First-principles data

crystal & space group & system & functional & remark & workfunction [eV] \\
\hline
Cr2Pd2C & - & (10-11) film, about 7 Å thick (on the ordered crystal's own axes), with Ti for the outermost Cr & HSE06 hybrid DFT & - & 3.84 \\
ordered LaAs0.5Sb0.5 & - & thin film exposing the (110) face, thickness ≈ 9 Å, indexed as {100} in the underlying cubic cell, Lu substituted for the outermost La & TM & doubtful & 4.37 \\
cubic Nb2VW & Fm-3m & (110) facet, film 6.7 angstroms in thickness & DFT (PBEsol) & - & 4.76 \\
Au3CuIn & - & thin film exposing the (100) face, about 8 Å thick, orientation given in the ordered crystal's axes, with gallium in place of the outermost indium & DFT (PBEsol) & - & 4.75 \\
monoclinic La6SbBi5 & C2/m & (010) facet, film 20.8 angstroms in thickness & r2SCAN meta-GGA & - & 3.58 \\
Sr2Ni3 & P-3m1 & (10-10) surface, 14.0 Å film & r2SCAN meta-GGA & - & 2.83 \\
hexagonal La6AlSb2 & P-62m & (10-10) facet, film 7.3 angstroms in thickness & rMS-RPBEl & - & 2.40 \\
CaCu4Zn4 & - & thin film exposing the (101) face, about 11 Å thick, orientation given in the ordered crystal's axes, with gold in place of the outermost copper & v2-sregTM & - & 4.33 \\